Task: estimate the r2SCAN meta-GGA result for a (312) slab of La2BiO2 [Cmcm].
Answer: valence band maximum below the vacuum level 3.15 eV

Task: estimate the HSE06 hybrid DFT result for Pr2O2S [I4/mmm] (remark: 4f levels left out).
Answer: calculated min. direct gap 3.75 eV

Task: estimate the r2SCAN meta-GGA result for CdAlSiAs3 [Cc].
Answer: formation energy per atom -0.32 eV atom⁻¹

Q: What does Boltzmann equation in r2SCAN+rVV10 give for CdTe3 [Cc] (temperature: 300)?
A: The mean relative phonon linewidth at 300 K (BTE, r2SCAN) is 8.66 %.

Task: estimate the Boltzmann equation in r2SCAN, with Y's mass set to 27 result for YAl(BO3)2 [R-3] (temperature: 300, mass of: Y, mass: 27.0).
Answer: coherence fraction κC/(κP + κC) at 300 K from r2SCAN BTE calculations with one element's mass modified 2.93 %, four-phonon contribution to the total scattering rate of heat-carrying phonons at 300 K with one element's mass modified (BTE, r2SCAN) 3.4 %, mean free path above which phonons carry half of the heat at 300 K (Boltzmann transport equation, r²SCAN, altered mass for one element) 38.4 nm, r2SCAN phonon thermal conductivity in the a direction at 300 K from Boltzmann transport theory with one element's mass artificially altered 17.59 W/m·K, κl,b (300 K, BTE, r2SCAN, mass substitution on one element) 17.59 W/m·K and κph ∥ c (300 K, phonon BTE, DFT-r2SCAN, modified mass for one element) 13.61 W/m·K

Task: estimate the r2SCAN meta-GGA result for Ni2MnS3 [P-3m1].
Answer: magnetization M 0.00 μB/atom

Q: What does r2SCAN meta-GGA give for ScAl2B6 [P6/mmm]?
A: The bulk modulus is 199 GPa.

Task: estimate the r2SCAN+rVV10 result for a (11-23) slab of Bi2SF4 [R-3m].
Answer: surface formation energy 0.58 J/m²